Calculated properties

orthorhombic calcium titanate (010) on an orthorhombic antiperovskite Ba3GeO(010) substrate / r2SCAN+rVV10 / work of separation 1.54 J/m² / shortest distance across 1.81 Å / interface dipole 2.08 eV
Pm-3m PrCd(110) on P212121 Ag2SiO3(001) / r2SCAN+rVV10 (remark: this method failed a lab check: work of separation) / work of separation 3.11 J/m²
orthorhombic AlGaN2(010) [wurtzite (10-10)] on a tetragonal platinum(II) sulfide (112) substrate, lattice match 2 / r2SCAN+rVV10 / work of separation 1.69 J/m² / shortest distance across 2.11 Å / interface dipole -0.698 eV
rhombohedral Ba3As2O8(0001) on a hexagonal gallium nitride (11-20) substrate / r2SCAN+rVV10 / work of separation 0.624 J/m² / shortest distance across 2.07 Å / interface dipole -2.92 eV
hexagonal dihafnium sulfide (10-10) on an orthorhombic ditungsten carbide (101) substrate, lattice match 2 / r2SCAN+rVV10 / work of separation 3.72 J/m² / shortest distance across 2.15 Å / contact potential -0.445 eV
kesterite CZTS(100) on a tetragonal zirconia(100) substrate / r2SCAN+rVV10 / work of separation 0.524 J/m² / shortest distance across 1.66 Å / interface dipole 1.73 eV
cubic strontium telluride (100) on a tetragonal CdZnTe2(100) [zincblende (110)] substrate / r2SCAN+rVV10 / work of separation 0.282 J/m² / shortest distance across 3.05 Å / interface dipole -0.869 eV
P21 HfZrO4(102) [ferroelectric hafnia (210)] on P2/c YTaO4(001), fit 2 / r2SCAN+rVV10 / work of separation 1.89 J/m² / shortest distance across 2.12 Å / interface dipole -0.279 eV
β′-TaRu(111) on a hexagonal strontium(10-11) substrate / r2SCAN+rVV10 / work of separation 2.93 J/m² / shortest distance across 3.16 Å / contact potential 1.98 eV
bcc lithium(111) on an orthorhombic titanium digermanide (001) substrate, lattice match 2 / r2SCAN+rVV10 / work of separation 1.89 J/m² / shortest distance across 2.53 Å / contact potential -0.973 eV
bcc tungsten(111) on a monoclinic CaGa4O7(20-1) substrate / r2SCAN+rVV10 (remark: this method failed a lab check: work of separation) / work of separation 2.59 J/m²
orthorhombic silicon disulfide (010) on a tetragonal potassium tetrafluoroaluminate (001) substrate / r2SCAN+rVV10 / work of separation 0.115 J/m² / shortest distance across 3.28 Å / interface dipole 0.239 eV
Fm-3m Cu(100) on Pnma SrZrO3(010) / r2SCAN+rVV10 (remark: this method failed a lab check: work of separation) / work of separation 1.33 J/m²
NaTl-type LiGa(110) on a chalcopyrite zinc tin antimonide (100) substrate, lattice match 2 / r2SCAN+rVV10 (remark: this method failed a lab check: work of separation) / work of separation 1.01 J/m²
bcc lithium(100) on a rutile ruthenium dioxide (110) substrate / r2SCAN+rVV10 / work of separation 3.43 J/m² / shortest distance across 1.80 Å / contact potential -2.45 eV
L10 platinum manganese (110) on an orthorhombic titanium monosilicide (001) substrate / r2SCAN+rVV10 / work of separation 3.18 J/m² / shortest distance across 2.30 Å / contact potential 0.681 eV